Compound; Case; Theory; Remark; Result
CH3N(CH)CH3 on Al-terminated D0₂₃-ZrAl3(110); -; rev-vdW-DF2; -; "net Bader charge on the adsorbate -1.41 e; work function change on adsorption (one adsorbate per 1.47 nm²) -0.47 eV; highest harmonic wavenumber of the adsorbate 3016 cm-1"
atomic Si adsorbed on Si-terminated Mo3Si(110) precovered with 17.7 F per nm²; slab area 1.35 × 10⁻¹⁴ cm² per cell; rev-vdW-DF2; "the surface itself rearranges; the layer rearranges into a higher form than its reference, and a lower one may exist; an adsorbed state may be short-lived"; "net Bader charge on the adsorbate 0.11 e; work function change on adsorption -0.04 eV; highest harmonic wavenumber of the adsorbate 358 cm-1"
cyclo[C(CHCH)CHCHCHCH](ads) on Ni2Al3(10-11), Al-terminated; -; rev-vdW-DF2; -; "net Bader charge on the adsorbate -2.81 e; work function change on adsorption (one adsorbate per 1.21 nm²) -0.15 eV; highest harmonic wavenumber of the adsorbate 3110 cm-1"
Al(CH3)2 adsorbed on Al-terminated RuAl(100) precovered with 6.5 CH3 per nm²; 1.07 nm² cell; rev-vdW-DF2; "the layer rearranges into a higher form than its reference, and a lower one may exist; an adsorbed state may be short-lived"; "net Bader charge on the adsorbate 0.43 e; work function change on adsorption -0.37 eV; highest harmonic wavenumber of the adsorbate 3025 cm-1"